Task: estimate the r2SCAN, with independent particles result for MnCo3Ga4 (P4/mmm).
Answer: thin-film extinction coefficient (k) at λ = 193 nm 2.72, Re(ñ) of the film at 193 nm 2.56 and thickness giving an optical density (OD) of 3 at a wavelength of 193 nm 37 nm

Q: What does r²SCAN give for orthorhombic HfTa2P (No. 63)?
A: The calculated band-gap energy is 0.00 eV.